Task: estimate the PET-MAD-S 1.6 (machine-learned potential) result for Ga2SbAs in P-4m2 (2 + 2 superlattice).
Answer: Hill-averaged shear modulus GH 35.62 GPa, VRH Young's modulus 88.18 GPa, Poisson's ratio (Voigt–Reuss–Hill average) 0.238, empirically predicted hardness HV 5.378 GPa, polycrystalline longitudinal sound velocity 4.374 km/s and speed of sound (shear waves, polycrystal) 2.565 km/s

Task: estimate the PBEsol+D3 result for an isolated sheet of SnZnTe2 (two layers, parallel, Te over Zn).
Answer: theoretical bandgap energy 0.36 eV

Q: What does mBJ give for Mg2ZnCdTe4 in P-4m2, tetragonal (1 + 1 superlattice)?
A: The direction-averaged hole mass mh (harmonic mean) is 0.428 m_0.

Task: estimate the PET-MAD-S 1.6 (machine-learned potential) result for GaBIn2P4 in P-4m2, tetragonal (3 + 3 superlattice).
Answer: formation energy from the elements -0.17 eV per atom